{"formula": "H/Ge(110) at a coverage of one H on every top-layer Ge atom", "case": "etch step (*Ge)(*GeH)2GeH + HF(g) + H2O(g) → (*Ge)(*GeH)2GeF + H2(g) + H2O(g) (HF replacing H, with H2O as the proton's relay), cell area 1.36 nm²", "xc": "transition-state theory on RPBE//r2SCAN+rVV10", "remark": "r2SCAN+rVV10 missed its lab check on barriers", "log10 of the rate constant in s⁻¹ for reaction from the adsorbed state at 25 °C": -16.5}
{"formula": "hydrogen-passivated (2×1) reconstruction of the silicon (001) surface, outside the reaction site", "case": "reaction AsH2C(CH3)3(g) → AsHC(CH3)3* + H* (dissociative adsorption) at the two atoms of one dimer (bare Si and bare Si), 2.36 nm² supercell", "xc": "transition-state theory on HSE06-D3(BJ)//r2SCAN+rVV10 with a ωB97M-V cluster correction", "remark": "r2SCAN+rVV10 missed its lab check on barriers", "log10 of the rate constant in s⁻¹ from the adsorbed state at 400 °C": 8.0, "log10 of the rate constant in s⁻¹ from the adsorbed state at 600 °C": 9.1, "log10 of the rate constant in s⁻¹ from the adsorbed state at 800 °C": 9.9, "log10 of the rate constant in s⁻¹ from the adsorbed state at 1000 °C": 10.4}
{"formula": "hydrogen-passivated (2×1) reconstruction of the silicon (001) surface, outside the reaction site", "case": "reaction Si2H6(g) → SiH3* + SiH3* (dissociative adsorption; SiH3 goes to the Si atom and SiH3 to the Sn atom) at the two atoms of one dimer (bare Si and bare Sn), 2.36 nm² supercell", "xc": "transition-state theory on HSE06-D3(BJ)//r2SCAN+rVV10 with a ωB97M-V cluster correction", "remark": "r2SCAN+rVV10 missed its lab check on barriers; one fragment hasn't reached its own site", "log10 of the rate constant in s⁻¹ from the adsorbed state at 800 °C": 10.0, "log10 of the rate constant in s⁻¹ from the adsorbed state at 1000 °C": 10.3}
{"formula": "β-Si₃N₄(0001) bearing 6.0 NH₂ groups and 6.0 NH groups per nm²", "case": "reaction N-Hf(NH2)(NMe2)2* + NH3 → N-Hf(NH2)2(NMe2)* + HNMe2 (co-reactant's ligand exchange; following N-H* + Hf(NMe2)4 → N-Hf(NMe2)3* + HNMe2 and then N-Hf(NMe2)3* + NH3 → N-Hf(NH2)(NMe2)2* + HNMe2; the grafted Hf is bonded to one NH and one NH2 of the surface), 1.50 nm² supercell", "xc": "transition-state theory on r2SCAN+rVV10", "remark": "this method missed its lab check on barriers; the products lie above the transition state", "log10 of the rate constant in s⁻¹ from the adsorbed state at 300 °C": 7.2, "log10 of the rate constant in s⁻¹ from the adsorbed state at 400 °C": 8.1}
{"formula": "α-cristobalite SiO2(101) with 4.9 single silanols per nm²", "case": "reaction O-H* + O-HfCl3* → (O)2HfCl2* + HCl (later ligand exchange; following O-H* + HfCl4 → O-HfCl3* + HCl; the grafted Hf is bonded to one O and one OH of the surface), 1.63 nm² cell", "xc": "transition-state theory on r2SCAN+rVV10", "remark": "this method missed its lab check on barriers", "log10 of k in 1/s for the activated step at a temperature of 100 °C": 5.6, "log10 of k in 1/s for the activated step at a temperature of 200 °C": 7.2, "log10 of k in 1/s for the activated step at a temperature of 300 °C": 8.2, "log10 of k in 1/s for the activated step at a temperature of 400 °C": 8.9}
{"formula": "otherwise bare Si(001)-2×1 with a single-atomic-layer Ge termination", "case": "reaction Cl* + H* → HCl(g) (recombinative desorption) at the two atoms of one dimer (Ge-Cl and Ge-H), 2.36 nm² supercell", "xc": "transition-state theory on HSE06-D3(BJ)//r2SCAN+rVV10", "remark": "r2SCAN+rVV10 missed its lab check on barriers; the products lie above the transition state", "log10 of k in 1/s for the activated step at a temperature of 400 °C": 1.1, "log10 of k in 1/s for the activated step at a temperature of 600 °C": 3.9, "log10 of k in 1/s for the activated step at a temperature of 800 °C": 5.6, "log10 of k in 1/s for the activated step at a temperature of 1000 °C": 6.8}
{"formula": "α-AlF₃(011̄2) at its sixfold-coordinated site", "case": "ligand transfer F* + Hhfac → hfac* + HF, which hands hfac to a top Al atom (originally bonded to 6 F), 1.92 nm² supercell", "xc": "transition-state theory on rev-vdW-DF2//r2SCAN+rVV10", "remark": "r2SCAN+rVV10 missed its lab check on barriers", "log10 of the rate constant (s⁻¹) from the adsorbed state at 150 °C": -3.6, "log10 of the rate constant (s⁻¹) from the adsorbed state at 250 °C": -0.3, "log10 of the rate constant (s⁻¹) from the adsorbed state at 350 °C": 1.9}
{"formula": "strained Si₀.₇₅Ge₀.₂₅(001)-(2×1):H, lattice-matched in plane to Si (−1.0%), with the reaction site excluded from the H coverage", "case": "reaction SiHCl3(g) → SiHCl2* + Cl* (dissociative adsorption; SiHCl2 goes to the Ge atom and Cl to the Si atom) at the two atoms of one dimer (bare Si and bare Ge), 2.36 nm² supercell", "xc": "transition-state theory on rev-vdW-DF2//r2SCAN+rVV10", "remark": "r2SCAN+rVV10 missed its lab check on barriers; one random arrangement of the alloy", "log10 of the rate constant in s⁻¹ from the adsorbed state at 800 °C": 10.3, "log10 of the rate constant in s⁻¹ from the adsorbed state at 1000 °C": 10.5}
{"formula": "amorphous InGaZnO4 with 6.9 OH per nm²", "case": "reaction O-AlMeCl* + H2O → O-AlCl(OH)* + CH4 (co-reactant's ligand exchange; following O-H* + AlMe2Cl → O-AlMeCl* + CH4; the grafted Al is bonded to one O and one OH of the surface), 1.16 nm² cell", "xc": "transition-state theory on HSE06-D3(BJ)//r2SCAN+rVV10", "remark": "r2SCAN+rVV10 missed its lab check on barriers; a higher saddle may lie on the way; one patch of a glass that a learned potential made; other bonds change too; the barrier may be largely the molecule's release from another site", "log10 of the rate constant in s⁻¹ from the adsorbed state at 300 °C": 1.8, "log10 of the rate constant in s⁻¹ from the adsorbed state at 400 °C": 3.4}
{"formula": "RuAl(110) with 4.0 Cl per nm² on its terrace", "case": "etch step *AlCl2 + *Cl → AlCl3(g) (the Al is an adatom, and takes Cl from the terrace), 1.00 nm² cell", "xc": "transition-state theory on RPBE//r2SCAN+rVV10", "remark": "not checked against measurements; its electronic state is in doubt; r2SCAN+rVV10's magnetism here may be an artefact; the products lie above the transition state", "log10 of the rate constant of the barrier-crossing step at 25 °C, with k in s⁻¹": 8.6, "log10 of the rate constant of the barrier-crossing step at 250 °C, with k in s⁻¹": 10.4, "log10 of the rate constant of the barrier-crossing step at 600 °C, with k in s⁻¹": 11.3}
{"formula": "aminated monoclinic HfO2(001), with 3.8 bridging NH2 and 3.8 bridging OH per nm²", "case": "reaction N-H* + HfCl4 → N-HfCl3* + HCl (first ligand exchange), 1.06 nm² supercell", "xc": "transition-state theory on ωB97M-V//r2SCAN+rVV10", "remark": "r2SCAN+rVV10 missed its lab check on barriers; other bonds change too; the products lie above the transition state", "log10 of the rate constant in s⁻¹ from the adsorbed state at 100 °C": -11.9, "log10 of the rate constant in s⁻¹ from the adsorbed state at 200 °C": -6.7, "log10 of the rate constant in s⁻¹ from the adsorbed state at 300 °C": -3.3, "log10 of the rate constant in s⁻¹ from the adsorbed state at 400 °C": -0.9}
{"formula": "otherwise clean Si(001) 2×1 surface with one substitutional Sb atom dimerised with the first atom", "case": "reaction H* + H* → H2(g) (recombinative desorption) at neighbouring atoms of two dimers in one row (Si-H and Si-H), 2.36 nm² supercell", "xc": "transition-state theory on RPBE//r2SCAN+rVV10", "remark": "r2SCAN+rVV10 missed its lab check on barriers; a bare dimer is flat rather than buckled in some state", "log10 of k in 1/s for the activated step at a temperature of 400 °C": -1.2, "log10 of k in 1/s for the activated step at a temperature of 600 °C": 2.3, "log10 of k in 1/s for the activated step at a temperature of 800 °C": 4.5, "log10 of k in 1/s for the activated step at a temperature of 1000 °C": 6.1}
{"formula": "pristine GaN(101̄0) surface", "case": "reaction MoO2Cl2 → MoO2Cl* + Cl* (dissociative adsorption), 0.99 nm² supercell", "xc": "transition-state theory on HSE06-D3(BJ)//r2SCAN+rVV10", "remark": "r2SCAN+rVV10 missed its lab check on barriers; a higher saddle may lie on the way; the saddle covers only a later part of the step; the saddle may be that of another motion", "common logarithm of the rate constant in s⁻¹ for going from the path's initial state over the barrier at 100 °C": 5.5, "common logarithm of the rate constant in s⁻¹ for going from the path's initial state over the barrier at 200 °C": 6.9, "common logarithm of the rate constant in s⁻¹ for going from the path's initial state over the barrier at 300 °C": 7.9, "common logarithm of the rate constant in s⁻¹ for going from the path's initial state over the barrier at 400 °C": 8.5}
{"formula": "clean (101̄0) face of InN", "case": "reaction Mg (adatom) + In (top layer) → Mg (top layer) + In (adatom) (an adatom's exchange into the top layer), 1.61 nm² supercell", "xc": "transition-state theory on RPBE//r2SCAN+rVV10", "remark": "not checked against measurements", "log10 of k in 1/s for the activated step at a temperature of 400 °C": 7.2, "log10 of k in 1/s for the activated step at a temperature of 550 °C": 8.2, "log10 of k in 1/s for the activated step at a temperature of 700 °C": 9.0}
{"formula": "fluorinated β-Ga₂O₃ (010) surface with an F coverage of 11.6 nm⁻²", "case": "ligand transfer F* + Hhfac → hfac* + HF, which hands hfac to a top Ga atom (originally bonded to 3 F and 2 O), 1.37 nm² supercell", "xc": "transition-state theory on HSE06-D3(BJ)//r2SCAN+rVV10", "remark": "r2SCAN+rVV10 missed its lab check on barriers; a lower path may exist; the products lie above the transition state; the surface is metastable, as it has a lower form", "log10 of the rate constant (s⁻¹) from the adsorbed state at 150 °C": 4.2, "log10 of the rate constant (s⁻¹) from the adsorbed state at 250 °C": 5.8, "log10 of the rate constant (s⁻¹) from the adsorbed state at 350 °C": 6.8}
{"formula": "W(110) + 3.5 Cl nm⁻² (terrace)", "case": "etch step *WO + *Cl → WOCl(g) (the W is an adatom, and takes Cl from the terrace), 1.13 nm² supercell", "xc": "transition-state theory on RPBE//r2SCAN+rVV10", "remark": "not checked against measurements; the products lie above the transition state", "log10 of the rate constant of the barrier-crossing step at 25 °C, with k in s⁻¹": 6.4, "log10 of the rate constant of the barrier-crossing step at 250 °C, with k in s⁻¹": 9.2, "log10 of the rate constant of the barrier-crossing step at 600 °C, with k in s⁻¹": 10.7}